First-principles data

formula; symmetry; theory; energy of formation [eV per atom]; experiment
CoPt2Be; P4/mmm, tetragonal; GGA-PBE; -0.41; -
LuTaON2; Pnma, orthorhombic; r2SCAN meta-GGA; -2.17; -
NbSn13; P2/m, monoclinic; r2SCAN meta-GGA; 0.11; -
Bi2ScS4Br; C2/m; vdW-DF-cx; -0.99; -
LiNiSn; Cmcm, orthorhombic; r2SCAN meta-GGA; -0.19; -
manganese(IV) selenite (Mn(SeO3)2); P21/c, monoclinic; r²SCAN+U+rVV10; -1.20; -
Cu3MgMn4O12; Im-3; GGA-PBE; -1.39; -
LaPt3P; P4/nmm; r2SCAN meta-GGA; -1.15; -
LiMn2Te2I; Cmc21, orthorhombic; r2SCAN meta-GGA; -0.79; -
YNi2; P6/mmm; r2SCAN meta-GGA; -0.34; -
LuHfBi; I4/mmm, tetragonal; r2SCAN meta-GGA; -0.44; -
α-eucryptite (LiAlSiO4); -; PBE0; -2.94; LiAlSiO4 (eucryptite): formation enthalpy = -507.1 kcal/mol (298 K)
Ba12Ni2Sn5; P-6; r2SCAN meta-GGA; -0.53; -
Au3NbTe4; P-42m, tetragonal; r²SCAN+rVV10; -0.16; -
FeRhF6; R-3, rhombohedral; GGA-PBE; -1.84; -
LaFeMoO6; C2/m, monoclinic; r²SCAN+U; -2.46; -
Mg4Te3S; I-42m, tetragonal; HSEsol; -1.13; -
CsInSn2Se6; P1, triclinic; r²SCAN+rVV10; -0.73; -
LiOH; P1; r²SCAN+rVV10; -1.63; LiOH (P4/nmm): formation enthalpy = -484.93 kJ/mol (298.15 K)
KTaSe3; P63mc, hexagonal; GGA-PBE; -0.94; -
Bi2TeI; R-3m, rhombohedral; r²SCAN+D4; -0.30; -
Mn2Be4C3; P-3m1, trigonal; r²SCAN+rVV10; -0.13; -
gamma-calcium sulfate; P6422, hexagonal; r2SCAN meta-GGA; -2.38; formation enthalpy = -1425.2 kJ/mol (α, 298 K, soluble form)
HfTi2O2; Cmmm, orthorhombic; r2SCAN meta-GGA; -2.27; -
KFeO(TeO3); P3, trigonal; r²SCAN+rVV10; -1.48; -
K2CoIO6; I4/mmm, tetragonal; r²SCAN+rVV10; -1.11; -
Li2MnPO3N; Pmn21; r²SCAN+rVV10; -1.96; -
Ti2As; I4/mmm, tetragonal; r2SCAN meta-GGA; -0.93; -
Ca2Bi; I4/mmm, tetragonal; r2SCAN meta-GGA; -0.93; -
GdPtSb; P63mc, hexagonal; r2SCAN meta-GGA; -1.21; -
PbCdTi2O6; P-3, trigonal; r2SCAN meta-GGA; -2.53; -
magnesium cobalt sulfide (MgCo2S4); R-3m, rhombohedral; r2SCAN meta-GGA; -0.62; -